Simulation summary

Q: What does PBE0-D3(BJ)/SMD//B3LYP-D4 give for aqueous-phase scission of the silicon–germanium bond in Si(OH)3-GeH3 (a molecular model for SiGe) by the NH2O⁻ ion (3 further explicit waters, etchant at 1 mol/L, associative path) (remark: this method missed its lab check; ωB97M-V's barriers for Ge and SiGe are far above those from measured etch rates)?
A: The ΔG‡(25 °C, largest rise from reactants or any earlier minimum) is 47.3 kJ mol⁻¹ and the log10 of the reaction rate per bond in 1/s from the Eyring equation at 25 °C with 1 M etchant is 4.5.

Q: What does ωB97M-V//ωB97X-D3(BJ) give for the gas-phase ion-pair formation e⁻ + ZrCl2(NMe2) → ZrCl2⁻ + NMe2⁺ (rearranged) + e⁻ (remark: not checked against measurements)?
A: The 0 K thermochemical limit for the reaction is 8.29 eV.

Task: estimate the PBEsol result for the band of the Hf-O stretch of OH bonded to Hf (one mode per cell) at the reacting site after the step O-H* + O-Hf(OH)3* → (O)2Hf(OH)2* + H2O (earlier: HfCl4 binds at O-H and loses Cl as HCl, then H2O replaces the grafted group's Cl with OH, releasing HCl (three times)) on hydroxylated (-111) face of monoclinic-phase HfO2 with singly coordinated OH at 2.3 nm⁻² and bridging OH at 2.3 nm⁻² (1.3 nm² cell) (remark: not checked against measurements; the product may have lower forms).
Answer: infrared intensity I_⊥ (per cell, field perpendicular to the surface plane) 92 km/mol

Q: What does HISS give for the V_Te defect in zinc telluride (ZnTe) (space group F-43m) (net spin 0 μB at charge +2 and 1 μB at charge +1) (remark: one charge is never the lowest (negative U); one vibration describes it poorly; such barriers missed their lab check, and real ones can be far lower)?
A: The ΔE_b for h⁺ capture (Marcus), initial charge state +1 is 0.33 eV.

Task: estimate the ωB97X-D3(BJ) result for the vapor-phase protonolysis CpRh(η⁴-C4H6) + CH3CH2OH → Rh(CH2CHCHCH2)(CH3CH2O) + CpH.
Answer: ΔS‡ (298 K, 1 bar, singlet path, vs. separated reactants) -166.0 J/(mol K) and vibrational zero-point component of Δ‡H on the singlet PES referenced to the separated reactants -11.6 kJ mol⁻¹

Q: What does r²SCAN give for a vanadium-for-Al substitution in rhombohedral LAO (net spin 2 μB at charge 0 and 3 μB at charge -1) (remark: this method missed its lab check)?
A: The (0/1-) thermodynamic transition level above the valence band edge is 3.50 eV and the (0/1-) thermodynamic transition level below the conduction band edge is 0.89 eV.

Task: estimate the harmonic transition-state theory on optB88-vdW//rev-vdW-DF2 result for the reaction Al(CH3)2Cl* → Al(CH3)Cl* + CH3* on Al-terminated RuAl(100) precovered with 13.0 F per nm² (1.07 nm² cell) (remark: the same calculation in rev-vdW-DF2 missed its lab check on clean surfaces' barriers; the barrier may be too high, as the path starts above the reactants' lowest state; the surface itself rearranges; the layer rearranges into a higher form than its reference, and a lower one may exist; any barrier to entering the layer is left out; may be too fast, as any rise to the separated fragments isn't counted).
Answer: log10 γ (reaction probability per gas-phase collision with the surface, no blocking by the layer, 300 °C) -0.1

Q: What does r²SCAN give for Mo3Si (space group Pm-3n) (Cr3Si-type structure, in shear on (001) along [010], other stresses relaxed) (remark: past the first instability in r2SCAN)?
A: The minimum eigenvalue of the acoustic tensor at 31.5% shear strain is 19.1 GPa.

Q: What does LAK on r2SCAN geometries give for an O atom (of a hydroxyl; neighbours In at 2.16 Å (which has 6 O), In at 2.23 Å (5 O), In at 2.51 Å (6 O); H at 0.988 Å; 0.99 Å from the defect) at interstitial H (charge +1; as a hydroxyl; nearest metals Ga at 2.6 Å, In at 2.6 Å, In at 2.8 Å, In at 3.0 Å and In at 3.3 Å) in amorphous phase of In-Ga-Zn-O with 4:1:1 cation stoichiometry (remark: such values missed their lab check; a learned potential made the glass; the structure isn't a minimum in HSE06; includes a lasting rearrangement of the glass; the sign means little, as η is near 1)?
A: The electric quadrupole coupling constant C_Q of the O-17 nucleus is -5.11 MHz and the asymmetry parameter of the nuclear quadrupole interaction is 0.76.

Task: estimate the r2SCAN+rVV10 result for the reaction Ge-Se + HF → Ge-F + H-Se of one molecule with one Ge-Se bond in amorphous GeSe2 network (at one 2.37 Å bond picked as typical, with the attacked Ge bonded to 4 Se, and the leaving Se to 2 Ge at an angle of 98° to the bond, with the molecule beside it, before it reacts) (remark: a learned potential made the glass).
Answer: atoms-in-molecules (AIM) charge on the Ge undergoing attack 0.99 e, Bader charge q(Se) of the leaving atom -0.50 e, Bader charge q of the F from the incoming molecule -0.79 e and partial charge (Bader) on the transferred H 0.70 e

Task: estimate the HSE06 on r2SCAN geometries result for a Ga atom (bonded to 5 O; 3.52 Å from the defect) at interstitial H (charge +1; as a hydroxyl; nearest metals Ga at 2.3 Å, In at 2.6 Å, In at 2.6 Å, Ga at 2.7 Å and Ga at 2.7 Å) in amorphous ternary oxide containing indium and gallium in a mole ratio of 1 to 2 (remark: such values missed their lab check; a learned potential made the glass).
Answer: C_Q (e²qQ/h) of ⁷¹Ga 14.5 MHz

Q: What does PBE0-D3(BJ)/SMD//B3LYP-D4 give for the aqueous cleavage of the Ge-O bond of Ge(GeH3)3-OGeH3 (a cluster model of germanium's native oxide) by acid hydrolysis with H3O⁺ (3 further explicit waters, etchant at 1 mol/L, associative path) (remark: this method missed its lab check; no saddle was found, so a constrained structure stands in for it)?
A: The relative Gibbs energy of TS1 (Ge-O formation, 25 °C, separated reactants taken as zero) is 38.3 kJ mol⁻¹.

Q: What does r2SCAN+rVV10 give for a free-standing (111) film of 5 cation layers cut from non-polar orthorhombic (Pbcn) ZrO2 (indexed on a 5.0 × 5.6 × 5.2 Å cell, with 2 × (O replaced by NH) on each face per 48 Å² cell) (remark: not checked against measurements; the Pbcn crystal isn't quite a minimum; the bare film is only metastable; it may have no barrier to the lower form; only metastable)?
A: The surface functionalization energy per O replaced by NH (from the bare film, reactant NH3, byproduct H2O, negative if downhill) is 1.214 eV.

Q: What does HSE06 give for the Ru_C defect in diamond (carbon) (charge -1, spin 1/2, about C3v symmetry, nucleus: C with 4 C at 1.50 to 1.56 Å and 1 Ru at 2.47 Å, 2.47 Å from the atom with the most spin, mean of 3 alike)?
A: The carbon-13 contact hyperfine coupling is -9.97 MHz, the anisotropic ¹³C HFC A_aniso (A∥ = A_iso + 2A_aniso) is -0.70 MHz, the Voronoi spin population of the atom is 0.008 electrons, the s contribution to the site's PAW-sphere spin magnetisation is -0.002 electrons and the p contribution to the site's PAW-sphere spin magnetisation is -0.007 electrons.

Q: What does r²SCAN give for a V_P-H_i pair in zinc blende gallium phosphide (space group F-43m) (charge 0, C2v symmetry, local vibrational mode: the 2nd highest of 3, a bend or wag of H across its bonds to Ga and Ga) (remark: the cell may be too small; may depend on the cell's size and k-points)?
A: The deuterium isotopic shift Δν in the harmonic approximation (D substituted for the defect H) is -222.3 cm⁻¹ and the H/D wavenumber ratio in the harmonic approximation on deuteration of the defect is 1.406.

Q: What does harmonic transition-state theory on RPBE//rev-vdW-DF2 give for cyclo[CCHCH(O)CHCH]* → cyclo[CCHCHCHCH]* + O* on Pt(111)?
A: The decadic logarithm of the forward rate coefficient in s⁻¹ at 200 °C is 3.9, the decadic logarithm of the forward rate coefficient in s⁻¹ at 300 °C is 5.6, the decadic logarithm of the forward rate coefficient in s⁻¹ at 400 °C is 6.9 and the common logarithm of the rate constant of the back reaction in s⁻¹ per site, at 300 °C and unit coverages is 5.4.

Q: What does transition-state theory on HSE06-D3(BJ)//r2SCAN+rVV10 with a CCSD(T) cluster correction give for the reaction O-InMe2* + H2Se → O-InMe(SeH)* + CH4 (co-reactant's ligand exchange; following O-H* + InMe3 → O-InMe2* + CH4; the grafted In is bonded to one O and one OH of the surface) on α-cristobalite SiO2(101) with 4.9 single silanols per nm² (1.63 nm² cell) (remark: r2SCAN+rVV10 missed its lab check on barriers)?
A: The lg(r/s⁻¹) per vacant site for reaction from the gas phase at 100 °C and 1 Torr is -5.0, the lg(r/s⁻¹) per vacant site for reaction from the gas phase at 200 °C and 1 Torr is -3.5, the lg(r/s⁻¹) per vacant site for reaction from the gas phase at 300 °C and 1 Torr is -2.6, the lg(r/s⁻¹) per vacant site for reaction from the gas phase at 400 °C and 1 Torr is -1.9, the base-10 logarithm of the forward reaction rate constant (s⁻¹) from the adsorbed complex at 100 °C is -0.8 and the base-10 logarithm of the forward reaction rate constant (s⁻¹) from the adsorbed complex at 200 °C is 1.7.

Q: What does HSE06 give for interstitial Ga diffusion in B3 aluminum arsenide (path: the lowest for long-range travel, charge +1) (remark: not checked against measurements)?
A: The activation energy for migration is 1.33 eV, the pressure derivative of the migration barrier, dE_m/dP is 7.5 Å^3, the biaxial strain sensitivity of the activation energy for migration, (001) plane, tension positive, signed minimum over orientations is -43 meV/%, the dE_m/dε for in-plane biaxial strain, (001) plane (ε > 0 in tension, max. over orientations) is -25 meV/%, the minimum strain derivative of the migration barrier over orientations, uniaxial stress along [110] (tensile strain positive) is -87 meV/% and the highest change in migration barrier per unit tensile strain over all orientations, uniaxial stress along [110] is 45 meV/%.

Q: What does HSE06 give for a V_Be-V_Be pair in wurtzite beryllium oxide (space group P63mc) (in its lowest form at each charge) (remark: not checked against measurements)?
A: The ΔE^f (q = 0, hydrostatic, ΔV/V_0 = -1.5%) is 97 meV, the ΔE^f (q = 0, hydrostatic, ΔV/V_0 = +1.5%) is -116 meV, the E_form(ε_biax = -2%) − E_form(ε_biax = 0), (001) plane, q = 0 is 102 meV, the E_form(ε_biax = +2%) − E_form(ε_biax = 0), (001) plane, q = 0 is -290 meV, the strain-induced shift in formation energy for the lowest-energy defect orientation, uniaxial stress along [100], -1% strain, q = 0 is -35 meV and the strain-induced shift in formation energy for the lowest-energy defect orientation, uniaxial stress along [100], +1% strain, q = 0 is -83 meV.

Task: estimate the DD-PBE0 result for interstitial O in amorphous In-Ga-Zn-O with an In:Ga:Zn atomic ratio of 1:2:1 (at a site where it rests at charge 0 as a peroxide ion, with O bonded to Ga at 1.91 Å, Zn at 1.94 Å, and O bonded to Ga at 1.87 Å) (remark: a learned potential made the glass; not checked against measurements, and a related check on crystals missed; a single hole may be bound too weakly; one site in one model; includes a lasting rearrangement of the glass).
Answer: (1-/2-) thermodynamic transition level below the conduction band edge 2.01 eV and (1-/2-) thermodynamic transition level above the valence band edge 1.83 eV

Task: estimate the optB88-vdW//rev-vdW-DF2 result for the reaction Si3H8* → SiH3SiH2SiH2* + H* on Si-terminated tetragonal MoSi2(112) precovered with 1.8 C6H6 per nm² (1.65 nm² cell) (remark: the same calculation in rev-vdW-DF2 missed its lab check on clean surfaces' barriers; the clean surface's cell may differ in width).
Answer: ΔE_a,app (covered − clean), with gas-phase reference states 0.25 eV

Q: What does r²SCAN give for a freestanding 1.08 nm (0001) film of osmium (Os) (space group P63/mmc) (5 atomic layers, with 7.7 F atoms/nm² adsorbed in an ordered layer on the top face)?
A: The density of states at the Fermi energy per conductor atom is 0.828 states/(eV atom).

Task: estimate the r2SCAN+rVV10 on rescaled r2SCAN geometries result for the V_Ir–P complex in iridium oxide (IrO2) (space group P42/mnm) (remark: not checked against measurements).
Answer: log10 of the vacancy concentration per host atom required to trap 50% of the P at 100 °C -106.3, log10 of the vacancy concentration per host atom required to trap 50% of the P at 400 °C -59.1 and log10 of the vacancy concentration per host atom required to trap 50% of the P at 800 °C -37.2

Task: estimate the r2SCAN with HSE06 band edges result for Cd on Ba's site in rhombohedral BaTiO3 (space group R3m) (remark: a further charge may be stable).
Answer: lowest stable defect charge state 0.00 e

Task: estimate the PBE0-D3(BJ)/SMD//B3LYP-D4 result for the aqueous cleavage of the Si-N bond of Si(NH2)F2-NHSiH3 (a cluster model of silicon nitride) by water (helped by NH3) (3 further explicit waters, etchant at 1 mol/L, associative path) (remark: this method missed its lab check; ωB97M-V's Si-N barriers are far below those from measured etch rates).
Answer: ΔG‡(25 °C, largest rise from reactants or any earlier minimum) 45.5 kJ mol⁻¹ and log10 of the reaction rate per bond in 1/s from the Eyring equation at 25 °C with 1 M etchant 4.8

Q: What does r2SCAN+rVV10//rev-vdW-DF2 give for the reaction Pt(CH3)3(Cp)* → Pt(CH3)2(Cp)* + CH3* on Si-terminated PtSi(011) (axes b < a < c) precovered with 5.7 Cl per nm² (1.58 nm² cell) (remark: the same calculation in rev-vdW-DF2 missed its lab check on clean surfaces' barriers; the surface itself rearranges; it binds differently on the clean surface)?
A: The ΔE_a,app (covered − clean), with gas-phase reference states is 1.22 eV.

Q: What does harmonic transition-state theory on rev-vdW-DF2 give for RuCl2(CO)3* dissociation into RuCl2(CO)2* and CO* on B-precovered Ru(0001) (23.6 B/nm²) (1.02 nm² cell) (remark: this method missed its lab check on clean surfaces' barriers; the surface itself rearranges; the layer has a lower arrangement that the search missed; the barrier may be too high, as the path starts above the reactants' lowest state; the saddle has no imaginary mode on a rigid slab; the search may have missed a lower arrangement of the layer; a lower path, on which other bonds change too, may exist; may be too fast, as any rise to the separated fragments isn't counted)?
A: The decadic logarithm of the forward rate coefficient in s⁻¹ at 200 °C is 7.2, the decadic logarithm of the forward rate coefficient in s⁻¹ at 300 °C is 8.1 and the decadic logarithm of the forward rate coefficient in s⁻¹ at 400 °C is 8.7.

Q: What does ωB97X-D3(BJ) give for the reactant complex of the gas-phase abstraction Ru(acac)2(CO)2 + CH3 → Ru(CH3C(O)CHC(CH2)O)(acac)(CO)2 + CH4 (doublet; acac: acetylacetonate)?
A: The carbon–hydrogen distance for the bond that the reaction cleaves is 1.10 Å, the Mayer bond order (MBO) of the C–H bond cleaved during the reaction is 0.94, the r_C–H (bond formed during the reaction) is 2.74 Å and the Mayer bond order for the carbon–hydrogen bond established in the course of the reaction is 0.03.

Task: estimate the r2SCAN+rVV10 result for the Li_i defect in rhombohedral molybdenum disulphide.
Answer: Bader charge of the Li atom in charge state +1 0.89 e

Q: What does optB88-vdW//rev-vdW-DF2 give for Ni(CO)4 (g) + 4 O3 (g) = Ni (s) + 4 CO2 (g) + 4 O2 (g) (remark: this method missed its lab check, putting depositions too far uphill)?
A: The reaction energy without zero-point or thermal corrections is -15.28 eV, the Gibbs free energy change at 200 °C for gaseous reactants and products each at 1 bar is -16.78 eV, the Gibbs free energy change at 300 °C for gaseous reactants and products each at 1 bar is -17.13 eV and the Gibbs free energy change at 400 °C for gaseous reactants and products each at 1 bar is -17.45 eV.

Q: What does PBEsol ΔSCF on r2SCAN+rVV10 geometries give for an I atom (bonded to Ti, and to 2 Ni of the surface) of intact adsorbed TiI4 on clean (010) face of orthorhombic NiSi (Pnma, shortest axis b) (coverage 0.89 per nm²) (remark: not checked against measurements; the thin slab distorts; the surface is metastable, as it has a lower form; partly dissociated, with a bond stretched by over 18%; at best metastable, as a reacted form is lower)?
A: The core-level I 3d5/2 binding-energy shift (relative to I bonded to Ti in gaseous titanium tetraiodide, after adding the adsorbate-free surface's work function) is -1.85 eV.

Q: What does PBEsol on HSE06 geometries give for a Hf_Al-Si_Al pair in theta-aluminum oxide (charge +1, spin 1/2, on the Al site with 4 O at a mean 1.77 Å and the Al site with 6 O at a mean 1.93 Å, about Cs symmetry, nucleus: Al with 4 O at 1.76 to 1.79 Å, 2.99 Å from the atom with the most spin, mean of 2 alike) (remark: this charge is never the stable one; the isotropic part lacks core polarization)?
A: The isotropic hyperfine parameter a for ²⁷Al is 30.1 MHz and the ²⁷Al anisotropic hyperfine constant b (A∥ = a + 2b) is 5.50 MHz.